Calculated properties

According to CCSD(T)//ωB97X-D3(BJ), the gas-phase electron-impact dissociative ionization SiH(NSi2H6) + e⁻ → H⁺ + Si(NSi2H6) + 2e⁻ (remark: not checked against measurements) has a 0 K thermochemical limit for the reaction of 16.80 eV.